DFT results

Th3ScAs4 in Pm-3m, No. 221 by PET-MAD-S 1.6 (machine-learned potential) → E_f -1.53 eV/atom